First-principles data

Q: What does rev-vdW-DF2 give for the reaction Ru(Me-amd)(CO)* → Ru(CO)* + Me-amd* on Ru(10-15) (Me-amd: N,N'-dimethylacetamidinate) (remark: this method puts whole depositions too far uphill)?
A: The reaction energy (each species adsorbed separately) is -0.27 eV.

Q: What does RPBE//rev-vdW-DF2 give for the reaction SiHI* → SiH* + I* on Mo(321) (remark: not checked against measurements)?
A: The reaction energy (each species adsorbed separately) is -1.67 eV.